Simulation summary

Compound, Space group, System, Functional, Remark, Result
bare Pt(111), -, "C atom (in C10H9Ru; bonded to 2 C and Ru, and to Pt of the surface) of the adsorbed product of the step RuCp2 → C10H9Ru* + H* (RuCp2 dissociates at a C-H bond of a ring), coverage 0.94 per nm²", RPBE ΔSCF on r2SCAN+rVV10 geometries, "its lab check passed, but had no case like this; the program warned about the relaxation's electronic state; the product may have lower forms", C 1s core-level binding energy relative to EF (calibrated against one experimental peak) 284.30 eV
isolated V⁰–Ga⁰ atom pair, -, "pair energy minus the sum of the isolated-atom energies, lowest state found", scalar-relativistic MP2, not checked against measurements, pair interaction energy at an interatomic distance of 1.2 Å 38.03 eV; pair interaction energy at an interatomic distance of 1.3 Å 24.55 eV; pair interaction energy at an interatomic distance of 1.4 Å 16.01 eV; pair interaction energy at an interatomic distance of 1.8 Å 2.266 eV; pair interaction energy at an interatomic distance of 2 Å 0.263 eV; pair interaction energy at an interatomic distance of 2.2 Å -0.522 eV
vacuum-separated HfO₂ (001) slab containing 6 cation planes and constructed from the non-centrosymmetric orthorhombic structure (space group Pca2_1), -, "[001] polar axis, two-sided H₂O adsorption, 2 per side per 26 Å² cell, sides defined by the as-cut polarization", r2SCAN+rVV10, not checked against measurements, energy of the parent bulk crystal relative to the bulk monoclinic (P21/c) phase 44.8 meV per cation
MoSi₂, "I4/mmm, no. 139", "γ-line for a rigid shift of 1/2[11̄1] on the (110) plane, 2.20 Å between the planes across the cut, 3% out-of-plane compressive strain, constant-stress enthalpy including the work done against the normal load", r2SCAN, not checked against measurements, "unstable stacking energy, atoms relaxed laterally as well as along the fault normal 2356 mJ/m²; normalised shear displacement at the peak of the γ-line, relaxed laterally and along the normal 0.28"
"silylated SiO₂ (α-cristobalite, (101) face) with 2.4 –OSi(CH₃)₃ and 2.4 residual OH per nm²", -, "Cl atom (bonded to Ta; Cl-Ta 2.26 Å) of intact adsorbed TaCl5, coverage = 0.61/nm2", HSE06 ΔSCF on r2SCAN+rVV10 geometries, not checked against measurements; one of several forms of this termination, "EB(Cl 2p3/2) − EB(Cl 2p3/2 of gaseous TaCl₅, site bonded to Ta at 2.27 Å) -1.58 eV"
amorphous InGaZnO4, -, "O atom (bonded to 2 In and 2 Ga; to 1 In and 2 Ga without the defect; 3.23 Å from the defect) at an O vacancy (charge 0; the missing O was bonded to 1 In, 1 Ga and 2 Zn; nearest metals In at 1.7 Å, Ga at 1.7 Å, Zn at 2.4 Å, Zn at 2.8 Å and In at 3.6 Å)", LAK on r2SCAN geometries, such values missed their lab check; a learned potential made the glass, ¹⁷O quadrupolar coupling constant C_Q 3.68 MHz
CoSi₂, "Fm3̄m, no. 225", point defect Ar(Si), PBEsol + defect scattering theory, not checked against measurements, dilute-limit defect resistivity per at.% 15.9 μΩ cm per at.%
gaseous SiClI3, -, name: chlorotriiodosilane, B2GP-PLYP-D3(BJ)//ωB97X-D3(BJ), -, vertical ionization potential 9.32 eV
"a 2-atom Pt cluster on Ru(0001), with a quarter layer of O in hcp hollows (2×2)", -, lowest heaped or upright form, r2SCAN+rVV10, the slab's magnetism may be an artefact, "minimum intra-cluster Pt-Pt bond length 2.32 Å; d_min to surface Ru 2.45 Å; net Bader charge of the cluster -0.33 e; cluster net spin magnetic moment from Hirshfeld analysis 0.4 μ_B; adhesion energy of the cluster to the support, without cluster relaxation energy (positive = attractive) 3.86 eV"
"RhCl(CO)₂_ad → Rh(CO)₂_ad + Cl_ad on RhSi(011) (MnP-type, Si-terminated, axes b < a < c)", -, -, r2SCAN+rVV10//rev-vdW-DF2, this method puts whole depositions too far uphill, reaction energy with each species adsorbed separately -0.65 eV
gaseous InMe2(NSi2H6)⁺, -, "doublet, cation of: (disilylamido)dimethylindium", ωB97X-D3(BJ), -, centre-to-ligand In–C distance 2.100 Å; In–N interatomic distance 2.272 Å; angle between two In–C bonds 158 degrees; θ_C-In-N 101 degrees
"Cu₂O(100) surface bearing 5.6 bridging OH groups per nm², representing the native oxide of copper", -, "reaction BuSH → SBu* + H* (by S-H scission; BuSH = butanethiol), 1.43 nm² supercell", r2SCAN+rVV10, -, H–O separation at the saddle point for the bond that forms 1.60 Å; S–Cu separation at the saddle point for the bond that forms 2.20 Å; dTS(S–H) of the bond cleaved in the reaction 1.43 Å; lower bound on the imaginary frequency of the transition state 274 1/cm
rupture of the Al–O linkage of Al(OH)₂(H₂O)–OSi(OH)₃ (a molecular model of aluminum silicate) on reaction with HF in water, -, "extra explicit waters: 3, etchant: 1 M, path: new group binds to the metal first", PBE0-D3(BJ)/SMD//B3LYP-D4, "this method missed its lab check; the metal has fewer neighbors than in many solids, so may react far more easily than its film; the metal may hold too few waters; ωB97M-V's barriers on metals are below measured ones; forms with a further bridge, which can be much lower, were left out", maximum Gibbs energy rise from the reactants or any minimum to a later transition state at 25 °C 47.6 kJ/mol; log10 of the Eyring rate constant per bond (s⁻¹) at 25 °C and 1 M etchant 4.5
amorphous Al₂O₃ surface with an OH density of 7.2 nm⁻², -, "reaction C4H10O3P* + H* → C4H10 + HO3P* at a full inhibitor layer of butylphosphonic acid (bound by BuPO3H2 + OH* → PC4H10O3* + H2O; 5.4 per nm²), 1.11 nm² supercell", ωB97M-V//r2SCAN+rVV10, r2SCAN+rVV10 missed its lab check on layers' densities and losses; one patch of a glass that a learned potential made; other bonds change too; the slab has a lower form, "reaction energy ΔE, products in the adsorbed state -1.37 eV; ΔE_rxn to the separated products -1.04 eV; energy cost of desorbing the volatile by-product 0.33 eV"
gas-phase reaction In(MeCp)3 → In(MeCp)2 + MeCp, -, -, r2SCAN-D4//PBE0-D3(BJ), "not checked against measurements; a species has a lower, rearranged form", bond strength as the dissociation enthalpy at T = 298 K 178.8 kJ/mol
SiClI2 adsorbed on Ru/Si-terminated CsCl-type RuSi(110), -, -, rev-vdW-DF2, -, Bader charge on the adsorbate (net) 0.01 e; ΔΦ upon adsorption (1 adsorbate per 0.97 nm²) -0.20 eV; highest harmonic vibrational frequency of the adsorbate 520 1/cm